Simulation summary

SevenNet-0 (machine-learned potential) predicts that TiSnSe4O12 in P-1 has an arithmetic mean of the Voigt and Reuss shear moduli of 15.16 GPa, a Hill-averaged Young's modulus of 38.80 GPa, a maximum zone-centre vibrational frequency of the computational cell of 851.7 cm-1 and an energy of mixing ΔE$_{mix}$ (reference states: SnSe$_{2}$O$_{6}$ and TiSe$_{2}$O$_{6}$, both in space group P21/c) of -0.487 meV/atom.
MACE-MPA-0 (machine-learned potential) gives GaAl$_{2}$Li$_{3}$O$_{6}$ in C2/m, no. 12 an arithmetic mean of the Voigt and Reuss shear moduli of 137.9 GPa, a Hill-averaged Young's modulus of 330.8 GPa, a maximum zone-centre vibrational frequency of the computational cell of 759.1 cm-1 and an energy of mixing ΔE$_{mix}$ (reference states: LiGaO$_{2}$ and LiAlO$_{2}$, both in space group P4/mmm) of 4.040 meV/atom.
PET-MAD-S 1.6+D3(BJ) (machine-learned potential) predicts that W3MoO8 in Imm2 has an arithmetic mean of the Voigt and Reuss shear moduli of 59.53 GPa, a Hill-averaged Young's modulus of 147.9 GPa, a maximum zone-centre vibrational frequency of the computational cell of 747.6 cm-1 and a Poisson's ratio (Hill) of 0.242.
MACE-MPA-0 (machine-learned potential) gives Sn$_{2}$PbSSe$_{2}$ in P3m1, no. 156 an arithmetic mean of the Voigt and Reuss shear moduli of 18.79 GPa, a Hill-averaged Young's modulus of 49.54 GPa, a C$_{11}$ of 70.69 GPa, a C$_{12}$ of 29.66 GPa, a C$_{13}$ of 37.61 GPa and a C$_{33}$ of 58.37 GPa.